Calculated properties

Crystal; Space group; Case; Functional; Remark; Energy of substitution [eV]
Nb₂PdS₄Se₂; C2/m; substitutional Au on the Pd site (Au_Pd), 1 of 5 replaced; TM; doubtful: it includes the strain energy of another functional's geometry; 1.03
Ag₂F₆Ir; P3̄1m; substitutional Co on the Ag site (Co_Ag), 1 of 6 replaced; GGA-PBEsol; -; -0.16
TiRh3; Pm-3m; In substituting for Ti, 1 in 8; r²SCAN; -; 1.94
Ba₂BiCa₂OP; I4mm; substitutional Sr on the Ba site (Sr_Ba) (6-fold site), 1 of 10 replaced; r2SCAN+SOC; doubtful: it includes the strain energy of another functional's geometry; 0.00
L12 Pd₃Ti; -; substitutional Sb on the Ti site (Sb_Ti), 1 of 8 replaced; GGA-PBEsol; -; 1.15
ordered Mg₀.₅Hg₀.₅Se; P2₁/m; substitutional Ag on the Hg site (Ag_Hg), 1 of 8 replaced; MACE-MPA-0 (machine-learned potential); doubtful; 0.27
Al₂YZn₂; I4/mmm; substitutional In on the Al site (In_Al), 1 of 10 replaced; HSE; -; 0.30
ZrTaSe4; P-3m1; Br substituting for Se (next to 3 Ta), 1 in 16; optB88-vdW; doubtful: it includes the strain energy of another functional's geometry; -0.69
D03 Fe₃Si; -; substitutional Cr on the Si site (Cr_Si), 1 of 8 replaced; vdW-DF2; doubtful; 0.77
Cu₈Pt₃; C2/m; substitutional Al on the Pt site (Al_Pt) (next to 11 Cu and 1 Pt), 1 of 9 replaced; GGA-PBEsol; -; -0.71
Mo₃N₇TaW₃; Cm; substitutional Nb on the Mo site (Nb_Mo) (site 1 of 3), 1 of 9 replaced; MACE-MPA-0 (machine-learned potential); -; -1.08
O₅Sc₂V; I4̄; substitutional Nb on the vanadium site (Nb_V) (4-fold site), 1 of 5 replaced; HSE; doubtful: it includes the strain energy of another functional's geometry; -0.68
B₃ReU; P6₃/mmc; substitutional Zr on the U site (Zr_U), 1 of 6 replaced; LDA+SOC; -; -0.11
S₈Ta₂VW; P3m1; substitutional Sb on the S site (Sb_S) (site 6 of 8), 1 of 24 replaced; HSE06+D3(BJ); doubtful: it includes the strain energy of another functional's geometry; 2.89
SrRh2B2; Fddd; Ta substituting for Sr, 1 in 8; r2SCAN+SOC; -; 4.26
W2TiMoS8; Pmm2; As substituting for S (next to 2 Mo and 1 W), 1 in 32; rVV10; -; 2.01